DFT results

We ran DFT (r2SCAN) on SrY2MnN4 (No. 63) and found that its magnetic moment is 0.00 μB/atom.

We ran DFT (r2SCAN) on BiSc3(BO3)4 (R32) and found that its mean Bader basin volume (Bi) is 17.8 Å³, its mean Bader basin volume (Sc) is 8.4 Å³, its mean Bader basin volume (B) is 1.5 Å³ and its mean Bader basin volume (O) is 14.2 Å³.

When YPd4Ge2 (No. 136) is calculated with DFT (r2SCAN), the interband ε2 (0.5 eV) is 85, the interband ε2 (0.75 eV) is 60, the interband ε2 (1 eV) is 36, the interband ε2 (1.25 eV) is 31, the interband ε2 (1.5 eV) is 27 and the interband ε2 (2 eV) is 14.

We ran DFT (r2SCAN) on Au2InAl (No. 11) and found that its permittivity at 633 nm (ε1) is -17 and its permittivity at 633 nm (ε2) is 21.